Calculated properties

crystal, space group, case, theory, remark, result
monoclinic hafnium(IV) oxide, -, "Tc dopant on a Hf site, -1 charge state, S = 1, near-C1 symmetry", DD-PBE0 on HSE06 geometries, -, integrated spin density summed over all Hf sites 0.02 electrons; integrated spin density summed over all O sites 0.29 electrons; integrated spin density summed over all Tc sites 1.69 electrons
HfZrO4, Pc, "La on Hf's site next to N on O's site, polar orthorhombic phase, Hf and Zr in alternate (001) planes, charge +1, spin 1/2, on the O site with 2 Hf and 2 Zr at a mean 2.19 Å, about C1 symmetry", PBEsol on HSE06 geometries, this charge is never the stable one, integrated spin density summed over all Hf sites 0.00 electrons; integrated spin density summed over all La sites 0.01 electrons; integrated spin density summed over all N sites 0.59 electrons; integrated spin density summed over all O sites 0.40 electrons; integrated spin density summed over all Zr sites 0.01 electrons
B1 magnesium monoxide, -, "Hf substitutional on Mg (HfMg), charge 0, spin 1, about C2h symmetry", r2SCAN on HSE06 geometries, -, integrated spin density summed over all Hf sites 1.07 electrons; integrated spin density summed over all Mg sites 0.31 electrons; integrated spin density summed over all O sites 0.63 electrons
monoclinic zirconium(IV) oxide, -, "Hf–Ti defect pair (HfZr–TiZr), charge -2, spin 1, about C1 symmetry", r2SCAN on HSE06 geometries, -, integrated spin density summed over all Hf sites 0.01 electrons; integrated spin density summed over all O sites 0.28 electrons; integrated spin density summed over all Ti sites 1.46 electrons; integrated spin density summed over all Zr sites 0.25 electrons
hafnium(IV) silicate (HfSiO4), "I41/amd, no. 141", "La–La defect pair (LaHf–LaHf), charge -1, spin 1/2, about C2h symmetry", r2SCAN on HSE06 geometries, -, integrated spin density summed over all Hf sites -0.01 electrons; integrated spin density summed over all La sites 0.03 electrons; integrated spin density summed over all O sites 1.00 electrons; integrated spin density summed over all Si sites -0.02 electrons
β-Si3N4, P63/m, "Hf on Si's site next to a vacancy of N, charge 0, spin 1/2, on the N site with 3 Si at a mean 1.73 Å, about Cs symmetry", r2SCAN on HSE06 geometries, -, integrated spin density summed over all Hf sites 0.27 electrons; integrated spin density summed over all N sites 0.29 electrons; integrated spin density summed over all Si sites 0.45 electrons